trigonal In3NAs2 (P3m1, No. 156) by DFT (PBEsol) -> a 4.028 Å, unit-cell parameter c 10.09 Å, D_calc 5.955 g/cm^3, average nearest-neighbor distance ⟨dNN⟩ 2.398 Å, minimum interatomic distance 2.157 Å
ScAl3O6 (R3) by DFT (PBEsol) -> ε∞ (isotropic average) 3.754, polarization-averaged long-wavelength refractive index 1.938, ne − no -0.042